Calculated properties

| compound | space group | system | functional | result |
|---|---|---|---|---|
| AgMg8Cd7Te16 | P1 | - | DFT (r2SCAN) | energy of formation -0.76 eV/atom |
| rock salt hafnium monocarbide | - | no spin | DFT (r2SCAN) | volume 12.5 Å³/atom |
| BiI3Ra3 | Pm-3m | - | hybrid DFT (HSE06) | calculated band gap 1.41 eV |
| Li3AlO3 | C2221 | - | DFT (r2SCAN) | energy of formation -2.47 eV/atom |
| CdIn2P4Sn | I-42m | - | r2SCAN+rVV10 | density 4.79 g/cm³; energy above competing phases 1 meV/atom; cohesive energy 3.29 eV/atom |
| Be3SiW2(110) slab | Cmcm | - | DFT (r2SCAN) | surface energy 2.55 J/m2 |
| Rb2Se3V | Cmcm | - | r2SCAN+rVV10 | bulk modulus 26 GPa |
| H2O2S2Zn3 | Fdd2 | - | r2SCAN+rVV10 | bulk modulus 71 GPa |